K3Zn2F7 in I4/mmm, Li on Zn's site by r²SCAN with HSE06 band edges (remark: further charges may be stable) → acceptor ionization energy (0/−1) 1.64 eV, acceptor level (0/−1) below E_c 4.99 eV